## PbSbF7 [P-1]
r2SCAN+rVV10 results
electron density-of-states effective mass: 1.3 m₀
effective conduction band density of states (300 K): 3.6e+19 per cm³
energy difference between the first and second conduction bands: 0.50 eV
effective mass of holes: 5.1 m₀
hole DOS mass mdh: 4.8 m₀
valence-band effective DOS at 300 K: 2.6e+20 per cm³